DFT results

## α-Al2O3 (R-3c), Ge on Al's site next to a vacancy of Al, charge 0, spin 1, about C1 symmetry, nucleus: Al with 6 O at 1.82 to 1.99 Å, 1.94 Å from the atom with the most spin
HSE results
remark: the ground state is unsure; the isotropic part lacks core polarization
isotropic component of the aluminum-27 hyperfine interaction: -11.3 MHz
axial part b of the aluminum-27 hyperfine interaction (A∥ = A_iso + 2b): 0.63 MHz

## wurtzite aluminium nitride, V_N, charge +2, spin 1/2, about C3v symmetry, nucleus: Al with 4 N at 1.86 to 1.93 Å, 5.1 Å from the atom with the most spin, mean of 3 alike
DD-PBE0 on HSE06 geometries results
remark: the isotropic part lacks core polarization
isotropic component of the aluminum-27 hyperfine interaction: 2.90 MHz
axial part b of the aluminum-27 hyperfine interaction (A∥ = A_iso + 2b): 0.43 MHz